GGA-PBE gives AgPt3 (space group Pm-3m) (on the lattice of CuPt3) a density of electronic states g(E) within roughly 0.2 eV on either side of the Fermi level of 0.824 states/eV per atom, an isotropic shear modulus μ (Hill approximation) of 90.68 GPa, a Hill-averaged Young's modulus of 247.6 GPa, an elastic stiffness constant C11 of 382.5 GPa, an elastic stiffness constant C12 of 268.9 GPa and an elastic stiffness constant C44 of 124.1 GPa.
PBE+U predicts that tetragonal MoSr2O4 (space group I4/mmm) (in the Sr2MnO4 lattice) has a density of electronic states g(E) within roughly 0.4 eV on either side of the Fermi level of 0.286 states/eV per atom.
PET-OMAD-S (machine-learned potential) predicts that Cu3Au-type SnPt3 (biaxial ε_∥ = -2.25%, (110) plane) has a lowest zone-center optical phonon frequency (negative if imaginary) of 75.17 cm-1.
PET-MAD-S 1.6+D3(BJ) (machine-learned potential) gives rhombohedral Zn2PBr (space group R3m) ((0001) plane strained biaxially by +2%, remaining dimensions unchanged) an E_strained − E_unstrained of 7.836 meV per atom and an avg. in-plane stress (+ = tension) of 2.620 GPa.